TiSi3C4 (P3m1), (11-20) surface plane, 7.8 Å slab by PET-OMAD-S+D3(BJ) (machine-learned potential) -> E_surf 2.82 J/m2
HfFeSi (Pnma), (010) surface, 7.9 Å film by r2SCAN (remark: doubtful: it includes the strain energy of another functional's geometry) -> E_surf 2.85 J/m2
PtPdGeSi (Pmc2_1), (010) surface plane, 12.2 Å slab by PET-OMAD-S (machine-learned potential) -> E_surf 1.65 J/m2
layered hexagonal AlN, (10-10) surface plane, 14.3 Å slab by r2SCAN+rVV10 (remark: doubtful: it includes the strain energy of another functional's geometry) -> E_surf 2.34 J/m2
SrSO3 (P2_1/m), (010) surface plane, 10.5 Å slab by PBEsol -> E_surf 0.57 J/m2
M'-YTaO4 (P2/c), (010) surface plane, 16.6 Å slab by PBEsol (remark: doubtful: it includes the strain energy of another functional's geometry) -> E_surf 0.75 J/m2
MgSiO3 (R3c), (11-20) surface plane, 7.3 Å slab by PBEsol (remark: doubtful: it includes the strain energy of another functional's geometry) -> E_surf 1.54 J/m2
Te-I, (0001) surface plane, 4.0 Å slab by PBEsol -> E_surf 0.62 J/m2
ferroelectric LiTaO3 (R3c), (11-20) surface, 7.8 Å film by r2SCAN -> E_surf 1.54 J/m2
tetragonal Cu2HgI4, (101) surface plane, 11.1 Å slab by PBEsol -> E_surf 0.16 J/m2
Ga3SbAs2 (P3m1), (11-20) surface plane, 6.3 Å slab by PBE -> E_surf 0.50 J/m2
CoNiSnSi (P4mm), (110) surface, 6.8 Å film by PET-OMat-S (machine-learned potential) -> E_surf 0.77 J/m2
CrB-type ZrNi, (001) surface plane, 12.2 Å slab by MACE-MPA-0 (machine-learned potential) -> E_surf 1.75 J/m2
CuPt-ordered GaAlAs2 (R3m), (11-20) surface, 6.0 Å film by PBEsol -> E_surf 0.80 J/m2
Ba2LaNbO6 (C2/m), (010) surface plane, 12.1 Å slab by PBE (remark: doubtful: it includes the strain energy of another functional's geometry) -> E_surf 1.00 J/m2
Zn5SeTe4 (R3m), (11-20) surface plane, 8.5 Å slab by Stillinger-Weber (force field) -> E_surf 0.73 J/m2